Calculated properties

1. tetragonal Ga4 Pt3 Sr2 Zn1 (P-4m2): r²SCAN real part ε_1 of the complex permittivity for 633 nm light -9.6, absorptive part ε_2 of the complex permittivity for 633 nm light 15
2. C16 Zr2Fe: r²SCAN real part ε_1 of the complex permittivity for 633 nm light -5.1, absorptive part ε_2 of the complex permittivity for 633 nm light 22
3. hexagonal Al1 Cu3 Ti2 (P6_3/mmc): r²SCAN real part ε_1 of the complex permittivity for 633 nm light -5.2, absorptive part ε_2 of the complex permittivity for 633 nm light 18
4. Ca3Ag2In7 (R-3m): r²SCAN real part ε_1 of the complex permittivity for 633 nm light -12, absorptive part ε_2 of the complex permittivity for 633 nm light 20